Calculated properties

amorphous InGaZnO4 (cooled at 270 K/ps), O atom (neighbours Ga at 1.86 Å (which has 4 O), Zn at 1.90 Å (4 O), In at 2.10 Å (4 O); 2.7 Å from the defect) at an O vacancy (charge +1; the missing O was bonded to 2 In and 1 Zn; nearest metals Zn at 1.9 Å, In at 2.2 Å, In at 2.5 Å, Zn at 2.8 Å and Zn at 3.1 Å) | HSE06 on r²SCAN geometries (remark: not checked against measurements; a learned potential made the glass; this form is never the stable one in HSE06) | Fermi contact coupling A_iso of ¹⁷O: -64.5 MHz | principal ¹⁷O hyperfine coupling constant of smallest magnitude: -53.6 MHz | principal ¹⁷O HFCC (middle in magnitude): -53.8 MHz | principal value of A(¹⁷O) with the largest magnitude: -86.0 MHz
amorphous oxide with a metal composition of In:Ga:Zn = 3:1:1, O atom (neighbours Zn at 1.93 Å (which has 4 O), In at 2.04 Å (4 O), In at 2.21 Å (5 O), In at 2.30 Å (5 O); 2.46 Å from the defect) at an O vacancy (charge +1; the missing O was bonded to 2 In and 1 Ga; nearest metals In at 1.7 Å, Ga at 2.0 Å, In at 2.3 Å, In at 3.0 Å and In at 3.4 Å) | HSE06 on r²SCAN geometries (remark: not checked against measurements; a learned potential made the glass; it may ionize in a larger cell; this form is never the stable one in HSE06) | Fermi contact coupling A_iso of ¹⁷O: -83.0 MHz | principal ¹⁷O hyperfine coupling constant of smallest magnitude: -63.0 MHz | principal ¹⁷O HFCC (middle in magnitude): -64.0 MHz | principal value of A(¹⁷O) with the largest magnitude: -121 MHz
amorphous GaZnO_x (Ga/Zn = 1/1), O atom (neighbours Ga at 1.83 Å (which has 3 O), Zn at 1.94 Å (4 O), Ga at 1.99 Å (5 O); 5.79 Å from the defect) at an O vacancy holding one H (charge 0; as H on metal; the missing O was bonded to 2 Ga and 1 Zn; nearest metals Zn at 1.9 Å, Ga at 1.9 Å, Ga at 2.3 Å, Zn at 3.3 Å and Ga at 3.3 Å) | r2SCAN meta-GGA (remark: not checked against measurements; a learned potential made the glass; this form is never the stable one in HSE06) | Fermi contact coupling A_iso of ¹⁷O: -32.1 MHz | principal ¹⁷O hyperfine coupling constant of smallest magnitude: -14.6 MHz | principal ¹⁷O HFCC (middle in magnitude): -14.9 MHz | principal value of A(¹⁷O) with the largest magnitude: -67.0 MHz
glassy Ga2O3, O atom (neighbours Ga at 1.85 Å (which has 4 O), Ga at 1.86 Å (5 O), Ga at 2.11 Å (6 O); 2.23 Å from the defect) at an O vacancy (charge +1; the missing O was bonded to 4 Ga; nearest metals Ga at 1.7 Å, Ga at 2.1 Å, Ga at 2.2 Å, Ga at 2.3 Å and Ga at 3.3 Å) | LAK on r²SCAN geometries (remark: not checked against measurements; a learned potential made the glass; this form is never the stable one in HSE06) | Fermi contact coupling A_iso of ¹⁷O: -70.9 MHz | principal ¹⁷O hyperfine coupling constant of smallest magnitude: -59.1 MHz | principal ¹⁷O HFCC (middle in magnitude): -59.8 MHz | principal value of A(¹⁷O) with the largest magnitude: -93.8 MHz